HgNiF6 (R-3) was studied in r²SCAN, where its unit-cell parameter a equals 4.986 angstrom and its cell parameter along the c axis equals 13.97 angstrom.
FeBaS2O8 (P-3) was studied in HISS (remark: doubtful), where its calculated largest energy gap near the Fermi level equals 5.584 eV.